First-principles data

According to r2SCAN+rVV10, the (10-10) surface of ZrNbMn4 (P-3m1) (12.5 Å film) has a density of states within about 0.2 eV of the Fermi level of 0.781 states/eV per atom, a spin polarisation near the Fermi level of -9.76 % and a largest spin moment on one atom of 4.079 μB.
According to HSE, the BiHf4AsP2(11-20) surface (P-6m2) (7.5 Å film) has a work function of 4.05 eV.
According to GGA-PBEsol, molybdenum replacing aluminum (MoAl) in B2 AlFe (1 in 16) has a lattice constant a of 2.849 Å, a mean distance from the doped site to its 8 nearest neighbours of 2.473 Å and a change in volume per atom of 0.429 %.
According to r2SCAN+D3(BJ), the MoV2Si(110) surface (Ama2) (3.8 Å film) has a work function of 4.09 eV.
At the r2SCAN+rVV10 level, tungsten replacing niobium (WNb) in NbZr2Si2 (P4/mbm) (1 in 6) shows a substitution energy of 0.72 eV.
According to GGA-PBEsol, a neutral missing arsenic atom (VAs) (site 5 of 5) in Ga4In2PAs5 (Cm) (36-atom cell) has a theoretical widest gap near the Fermi level of 0.239 eV and a theoretical gap between filled and empty levels of 0.000 eV.
According to HSE, In4Zn3MgAs4Se4 (R3m) has an energy of mixing from ZnInAsSe and MgInAsSe in the R3m structure of 2.256 meV/atom.
At the TASK level, Se substituting for C in C (Fd-3m) (1 in 54) (remark: doubtful: the moment doesn't fit the electron count, so bands are partly filled on this k-mesh) shows a net spin moment of the cell of 0.518 μB and a largest spin moment on one atom of 0.086 μB.
According to HSE, the Ba2Se3(010) surface (P-1) (4.9 Å film) has a mean distance to the nearest neighbour of 2.861 Å, a distance between the film's outermost nuclei of 3.037 Å and a shortest distance between two atoms of 2.724 Å.
According to HSE, the Cu3Ti2Si(10-10) surface (P63/mmc) (12.6 Å film) (remark: doubtful) has a work function of 3.78 eV.
At the HSE level, silver replacing zinc (AgZn) (site 7 of 7) in Zn7HgS7Te (Pm) (1 in 14) (remark: doubtful: it includes the strain energy of another functional's geometry) shows a substitution energy of 1.84 eV.
According to HSEsol, potassium replacing sodium (KNa) in NaBH3 (P-1) (1 in 12) has a theoretical widest gap near the Fermi level of 5.725 eV and a theoretical gap between filled and empty levels of 5.725 eV.